Task: estimate the r2SCAN result for an O atom (bonded to 1 In, 1 Ga and 2 Zn; 3.78 Å from the defect) at two interstitial H from a split H2 (charge 0; as one H on metal and a hydroxyl; the metals nearest to either H are Zn at 1.7 Å, Zn at 1.8 Å, Zn at 2.2 Å, In at 2.6 Å and In at 2.8 Å) in amorphous 2:1:3 indium-gallium-zinc oxide (remark: not checked against measurements; a learned potential made the glass; with the core hole its sign may differ).
Answer: initial-state contribution to the O 1s binding energy shift from the average over O atoms in the defect-free film -0.23 eV and O 1s binding energy shift in the initial-state approximation, relative to the same atom without the defect 0.01 eV

Q: What does RPBE//rev-vdW-DF2 give for the reaction Ni(tmeda)Cl2* → Ni(tmeda)Cl* + Cl* on Ni/Si-terminated NiSi(010) (axes b < a < c) (tmeda: tetramethylethylenediamine) (remark: may be bound too weakly, as this method favours another spin; the barrier may be too low, as DFT didn't follow the whole path; it probably has a faster way to split; may include a sideways shift of the top layer, which this method favours)?
A: The intrinsic activation energy of the surface step, from the adsorbed reactant is 0.28 eV and the ETS − E(gas-phase reactant) is -0.82 eV.

Task: estimate the ωB97M-V/SMD//B3LYP-D4 result for the H3O⁺-assisted aqueous hydrolysis of the Ti-O bond in the Ti silicate cluster TiF3-OSi(OH)3 (3 further explicit waters, etchant at 1 mol/L, hydrolysis) (remark: this method missed its lab check; the metal has fewer neighbors than in many solids, so may react far more easily than its film; the metal may hold too few waters; ωB97M-V's barriers on metals are below measured ones; forms with a further bridge, which can be much lower, were left out).
Answer: gas-phase electronic component of the free-energy barrier at 25 °C 68.3 kJ/mol, solvation contribution to the Gibbs free energy of activation (implicit solvent, 25 °C) -14.7 kJ/mol, zero-point energy contribution to the Gibbs free energy of activation at 25 °C -2.8 kJ/mol, thermal enthalpy correction to ΔG‡ (excluding ZPE) at 25 °C -3.9 kJ/mol and entropic contribution (−TΔS‡) to the Gibbs free energy of activation at 25 °C 8.0 kJ/mol

Q: What does LAK ΔSCF on r2SCAN geometries give for a Zn atom (neighbours O at 1.93, 1.93, 2.07, 2.09 and 2.26 Å; nearest metal Ga at 2.93 Å; 2.7 Å from the defect) at interstitial H (charge +1; as a hydroxyl; nearest metals In at 2.6 Å, Zn at 2.7 Å, In at 2.8 Å, Zn at 2.9 Å and In at 3.0 Å) in amorphous 1:2:1 indium-gallium-zinc oxide (remark: not checked against measurements; a learned potential made the glass; without the cell's charged background, about 0.2 eV higher per unit of positive charge)?
A: The Zn 2p chemical shift in binding energy, referenced to the average of all Zn sites in the defect-free film is -0.12 eV.

Q: What does r2SCAN molecular dynamics give for one impact of a neutral 15 eV Ar atom on Si(100)-(2×1), with one Br on each dimer atom (incident along the normal, aimed at a point 0.1 Å from the middle of the widest gap between the top atoms, on a line that passes 1.90 Å from Si 1.2 Å below the top and 0.15 Å from Si 2.5 Å below the top, slab at 0 K, depths below the host's highest atom, negative above it) (remark: one trajectory, not a mean)?
A: The nearest-neighbor distance dNN of the projectile at 781.5 fs is 4.24 Å.

Task: estimate the HSE06 on r2SCAN+rVV10 geometries result for P21/c Hf0.5Zr0.5O2 co-doped with 6.25% La on the cation sublattice and 3.12% H on the anion sublattice (stress-free, one quasi-random Hf15Zr15La2O62H2 cell) (remark: not checked against measurements).
Answer: top of the occupied states relative to that of the polar Pca2_1 phase, anion-aligned -0.04 eV and conduction band minimum relative to that of the polar Pca21 phase (aligned at the anions) -0.15 eV

Q: What does RPBE on rescaled r2SCAN geometries give for a free-standing 0.6 nm diameter [110] nanowire of tantalum monocarbide in Fm-3m, #225 (8 atoms per repeat, as Ta4C4) (remark: this method missed its lab check on elements' work functions; counted from a Fermi level inside its gap)?
A: The electron work function is 3.84 eV.

Task: estimate the HISS result for P on O's site in wurtzite ZnO in P63mc (net spin 1 μB at charge +6 and 0 μB at charge +5) (remark: it has rearranged away from the named sites; the same atoms are lower as another defect; an unsure charge correction; from an extrapolated curve; such barriers missed their lab check, and real ones can be far lower).
Answer: classical electron capture barrier at charge +6 from the configuration coordinate diagram 1.87 eV

Q: What does BEEF-vdW on rescaled rev-vdW-DF2 geometries give for P migration toward the surface in the Al-terminated γ-TiAl(110) slab (indices of the four-atom cell, 1.5 P atoms/nm², from its most stable site 2.15 to 5 Å deep to that up to 2.15 Å deep) (remark: not checked against measurements; metastable, as a structure with a displaced host atom lies over 1 eV lower; a whole plane shifted sideways, so it may depend on the slab's size; not the effective barrier, as the route passes a lower minimum that would trap the atom)?
A: The ETS − EIS without zero-point energy is 1.44 eV.

Q: What does r2SCAN give for an O atom (bonded to 1 In and 3 Zn; 3.11 Å from the defect) at an O vacancy (charge +2; the missing O was bonded to 2 In and 2 Zn; nearest metals In at 2.1 Å, Zn at 2.2 Å, In at 2.6 Å, Zn at 2.8 Å and In at 3.4 Å) in amorphous 5:1:3 indium-gallium-zinc oxide (remark: such values missed their lab check; a learned potential made the glass)?
A: The ¹⁷O quadrupole coupling constant (C_Q) is 2.44 MHz and the quadrupolar asymmetry is 0.79.

Q: What does r2SCAN give for H interstitial in amorphous In-Ga-Zn-O (In:Ga:Zn = 2:1:1) (remark: a learned potential made the glass; the activation energy is too high, to judge by measurements)?
A: The standard deviation over samples of the long-range migration barrier from the deepest site, charge +1 is 0.17 eV.

Task: estimate the PBEsol result for Ta at the Σ3 (111)[1-10] symmetric tilt grain boundary in fcc Rh (one solute atom per 0.75 nm²) (remark: only its sign in r2SCAN was checked against measurements).
Answer: Rice-Wang change in work of separation per solute atom, solute at its most stable site on either fracture surface (negative if embrittling) -0.32 eV

Task: estimate the HSE06-D3(BJ)//r2SCAN+rVV10 with a ωB97M-V cluster correction result for the reaction O-GeF3* + H2O → O-GeF2(OH)* + HF (co-reactant's ligand exchange; following O-H* + GeF4 → O-GeF3* + HF; the grafted Ge is bonded to one O of the surface) on α-cristobalite SiO2(101) with 4.9 single silanols per nm² (1.63 nm² cell) (remark: r2SCAN+rVV10 missed its lab check on barriers; a higher saddle may lie on the way).
Answer: transition-state energy above the adsorbed reactants 0.50 eV, energy of the activated complex with the isolated reactants taken as zero -0.22 eV, activation barrier for the reverse reaction, starting from the adsorbed products 0.44 eV and largest energy rise from any state to any later state along the reaction coordinate, including product desorption 0.68 eV

Task: estimate the r2SCAN on r2SCAN+rVV10 geometries result for a surface Al atom (bonded to 6 Al, and to N of the adsorbate; 0.6 Å above the adsorbate-free surface's top heavy atom; one of 2 alike) beside intact adsorbed Hf(NEtMe)4 on clean Al(111) (coverage 0.69 per nm²).
Answer: net Bader charge of the aluminum atom in the ground state 0.78 e and q_Bader(Al) with the core hole (hole charge included) -0.34 e

Task: estimate the r2SCAN result for an O atom (neighbours Zn at 2.02 Å (which has 3 O), Zn at 2.05 Å (4 O), Zn at 2.08 Å (4 O), Zn at 2.11 Å (4 O), Zn at 2.17 Å (4 O); 2.75 Å from the defect) at an O vacancy (charge 0; the missing O was bonded to 4 Zn; nearest metals Zn at 1.7 Å, Zn at 1.8 Å, Zn at 1.9 Å, Zn at 2.1 Å and Zn at 3.2 Å) in amorphous In-Zn oxide (In:Zn = 1:5) (remark: such values missed their lab check; a learned potential made the glass; it may ionize in a larger cell).
Answer: ¹⁷O quadrupole coupling constant (C_Q) 2.17 MHz and quadrupolar asymmetry 0.38

Task: estimate the PBEsol (partly with r2SCAN force constants) + T-matrix and Boltzmann transport result for a Mg interstitial defect in carbon in Fd-3m, #227 (charge -2, no free-carrier scattering, 1e20 defects/cm³, 300 K, relaxation-time approximation) (remark: the same calculation in r2SCAN missed its lab check on dopants that give free carriers; from a small supercell, whose images affect the defect strongly).
Answer: frequency below which phonons carry 50% of the heat 3.7 THz and phonon mean free path at 50% cumulative thermal conductivity 2400 nm

Task: estimate the RPBE//rev-vdW-DF2 result for atomic C surface species on the Al-terminated (10-11) face of Ni2Al3 (remark: the same calculation in rev-vdW-DF2 missed its lab check).
Answer: E_f (vs. CH4(g), H2(g)) 1.38 eV

Task: estimate the harmonic transition-state theory on optB88-vdW//rev-vdW-DF2 result for the reaction CH2CHCO* + O* → CHCHCO* + OH* on Ni(111) (remark: the same calculation in rev-vdW-DF2 missed its lab check on barriers).
Answer: log10 of the forward rate constant in site⁻¹ s⁻¹ at 200 °C and unit coverages 1.3, log10 of the forward rate constant in site⁻¹ s⁻¹ at 300 °C and unit coverages 3.4, log10 of the forward rate constant in site⁻¹ s⁻¹ at 400 °C and unit coverages 4.9 and log10 of the reverse rate constant in s⁻¹ at 300 °C, per site at unit coverages 3.5

Task: estimate the r2SCAN result for Al at the Si site near the Si3N4-on-Al0.25Ga0.75N polar-face interfaces (2.6 Å into the amorphous Si3N4 from interface 1, the metal face, (0001), of Al0.25Ga0.75N against Si3N4, at a site bonded to 4 N, Fermi level at the VBM of Al0.25Ga0.75N, against fcc Al and Si) (remark: one site in one model; the defect moves or rebonds away from this site; not checked against measurements).
Answer: E_f (q = 0) 1.53 eV and E_f (q = -1) 2.00 eV

Q: What does r2SCAN+rVV10 give for the ligand transfer F* + In(CH3)3 → CH3* + InF(CH3)2, which hands CH3 to a top Al atom (originally bonded to 4 F and 2 O) on AlOF (amorphous) (1.39 nm² cell) (remark: one site of one small amorphous model; the starting site has a lower form)?
A: The ZPE correction to the adsorption energy before reaction is 0.02 eV and the reaction ZPE change, ΔZPE_rxn (separated products minus separated reactants) is 0.03 eV.

Task: estimate the LAK on r2SCAN geometries result for an O atom (bonded to 1 Ga and 2 Zn; 3.95 Å from the defect) at interstitial H (charge +1; as a hydroxyl; nearest metals Zn at 2.3 Å, Zn at 2.5 Å, Ga at 2.7 Å, Ga at 3.0 Å and In at 3.0 Å) in amorphous phase of InGaZnO4 (270 K/ps quench) (remark: such values missed their lab check; a learned potential made the glass).
Answer: ¹⁷O quadrupole coupling constant (C_Q) 3.65 MHz

Task: estimate the r2SCAN on HSE06 geometries result for Nb on Sn's site next to Zn on Sn's site in rutile SnO2 in P42/mnm (charge 0, spin 1/2, about Cs symmetry, nucleus: Sn with 6 O at 2.04 to 2.09 Å, 4.82 Å from the atom with the most spin, mean of 2 alike).
Answer: local spin population from Voronoi analysis 0.000 electrons

Task: estimate the HSE06 result for the H-Ta pair (H_i–Ta_Hf) in HZO in Pc, #7 (polar orthorhombic phase, Hf and Zr in alternate (001) planes, charge -1, spin 1/2, about C1 symmetry, nucleus: O with 1 Ta at 2.12 Å, 2 Zr at 2.19 to 2.23 Å and 1 Hf at 2.26 Å, 2.12 Å from the atom with the most spin).
Answer: oxygen-17 hyperfine interaction tensor eigenvalue closest to zero 4.43 MHz, intermediate-magnitude principal value of the ¹⁷O hyperfine tensor 5.97 MHz, ¹⁷O principal hyperfine coupling constant (largest in magnitude) -8.26 MHz and core-polarization contribution to the ¹⁷O isotropic hyperfine coupling constant 1.96 MHz

Task: estimate the RPBE//rev-vdW-DF2 result for an Al(C2H5)3 adsorbate on Al-terminated Al3Ta(110) bearing 5.0 I atoms nm⁻² (1.4 nm² cell) (remark: the same calculation in rev-vdW-DF2 missed its lab check on clean surfaces; an adsorbed state may be short-lived).
Answer: adsorption energy ΔE_ads (exothermic negative) 0.29 eV

Q: What does r2SCAN give for a free-standing 1.47 nm thick (0001) film of ditantalum nitride in P-3m1, #164 (9 atomic layers, both faces Ta-terminated and cut 1.26 Å above the next N layer, 300 K, current along [11-20]) (remark: not checked against measurements)?
A: The conductance per unit width in the ballistic limit is 8.52 G₀/nm, the area-normalized ballistic conductance is 0.449 ×10¹⁵ S/m², the per-area ballistic conductance ratio (G/A)/(G/A)_bulk is 0.639 and the relative conductivity σ/σ_bulk (constant-τ approximation, same τ for both) is 0.466.

Task: estimate the RPBE//rev-vdW-DF2 result for the reaction SiH2I2* → SiH2I* + I* on Co/Si-terminated CoSi(100) precovered with 20.5 Co per nm² (1.17 nm² cell) (remark: not checked against measurements; an adsorbed state may be short-lived; it may split as it lands).
Answer: reaction energy with each species adsorbed separately -2.37 eV

Q: What does B3LYP-D4/C-PCM give for the first intermediate in the dissolution of SiGe in water, hydrolysing the Ge-Si bond of the cluster model Ge(SiH3)(OH)F-SiH3 (3 further explicit waters, in pure water, associative path; at this point: adduct)?
A: The d(Ge–Si) for the bond to the leaving group is 2.394 Å.

Q: What does B3LYP-D4/C-PCM with no outer waters give for [Cd(C2H7O7P2)(H2O)4]+ in water (octahedral, singlet, ligand bound by 1 alcohol OH and 1 phosphoryl O, protonated at coordinated alcohol O and phosphoryl O ×3; ligand, in any protonation state: 1-hydroxyethane-1,1-diphosphonate)?
A: The largest harmonic wavenumber is 3824 cm⁻¹.

Q: What does RPBE ΔSCF on r2SCAN+rVV10 geometries give for a surface Mo atom (bonded to 10 Mo, and to Br of the adsorbate; level with the adsorbate-free surface's top heavy atom; one of 4 alike) beside reacted TiBr4 (split into Br2Ti (on Mo) and 2 × Br (on Mo)) on clean Mo(110) (coverage 0.89 per nm²) (remark: its lab check passed, but had no case like this; other products may be lower)?
A: The binding energy of the Mo 3d5/2 photoemission line (zero at the Fermi level, calibrated using one measured line) is 227.71 eV and the Mo 3d5/2 BE shift from the substrate signal is -0.19 eV.

Q: What does HISS give for the vacancy-O pair (Va_Ga–O_As) in zincblende gallium(III) arsenide (net spin 1 μB at charge -1 and 0 μB at charge -2) (remark: such values missed their lab check)?
A: The Eem for electron capture at q = -1 (vertical, if radiative) is 0.65 eV, the vertical optical transition energy for electron ionization at q = -2 is 1.26 eV, the photon energy of vertical emission on hole capture at charge -2, if radiative is 0.46 eV and the vertical hole photoionization energy of the defect in charge state -1 is 1.07 eV.

Task: estimate the ωB97M-V/C-PCM//B3LYP-D4 result for Si–O bond scission of Si(CH3)2–O by aqueous H3PO4 in cyclic Si(CH3)2O(SiH2O)2 (cluster model for a low-dielectric-constant organosilicate) (3 further explicit waters, etchant at 1 mol/L, direct path with no adduct) (remark: this method missed its lab check).
Answer: Gibbs energy of activation at 25 °C taken as the largest increase from the reactants or any preceding minimum 110.2 kJ/mol and log10 k (Eyring, per bond, k in s⁻¹, 25 °C, 1 M etchant) -6.5

Task: estimate the PBE0-D3(BJ)/SMD//B3LYP-D4 with no outer waters result for the aqueous conversion of [Sn(HPO4)(OH)(H2O)]⁻ (distorted trigonal pyramidal, singlet, ligand bound by 1 phosphoryl O, protonated at phosphoryl O) to [Sn(HPO4)(OH)]⁻ (trigonal pyramidal, singlet, ligand bound by 2 phosphoryl O, protonated at phosphoryl O) (balanced by liquid water; ligand, in any protonation state: phosphate) (remark: not checked against measurements).
Answer: ΔG°(25 °C) 9.1 kJ/mol